Computed values

At the G₀W₀@r2SCAN level, Ga2GeO5 [P-1] shows a calculated band gap by G0W0 of 5.46 eV.